Calculated properties

WNb2VO8 (Pm), -1.5% uniaxial strain along [100]
functional: PET-OMat-S (machine-learned potential)
remark: doubtful: it relaxed to a cell whose proportions differ from the given one's by over 8%
volume per atom: 12 Å^3/atom

wurtzite-derived zinc silicon nitride, +0.5% biaxial strain in the (001) plane
functional: r2SCAN meta-GGA
harmonic average of the effective mass of holes over crystal directions: 1.140 m_e
ΔE vs. the undeformed cell: 0.709 meV/atom
mean in-plane normal stress in the tension-positive convention: 2.377 GPa